## ZnIn2TeS3 (P2/m), T = 300 K
r2SCAN+rVV10 results
lattice thermal conductivity: 4.2 W/(m K)
isotopically pure lattice thermal conductivity: 4.2 W/(m K)
lattice thermal conductivity in 100 nm grains: 2.4 W/(m K)
lattice thermal diffusivity: 2.7 mm²/s
isochoric heat capacity: 1.52 MJ/(m³ K)
heat capacity weighted anharmonic linewidth percent of frequency: 2.1

## Ba2FeAs2O6 (C2/m), T = 300 K
r2SCAN+U results
lattice thermal conductivity: 1.7 W/(m K)
isotopically pure lattice thermal conductivity: 1.7 W/(m K)
lattice thermal conductivity in 100 nm grains: 1.4 W/(m K)
lattice thermal diffusivity: 0.92 mm²/s
isochoric heat capacity: 1.90 MJ/(m³ K)
heat capacity weighted anharmonic linewidth percent of frequency: 5.6